Calculated properties

CCSD(T)//PBE0-D3(BJ) run on gas-phase reaction Nb(OMe)5 + H2O → Nb(OH)(OMe)4 + MeOH (remark: not checked against measurements; the saddle lies below the separated products; the reactants first form a complex; the barrier from the reactants' complex may be much higher) finished: activation enthalpy at 298 K (one step, from separated reactants) = -19.5 kJ/mol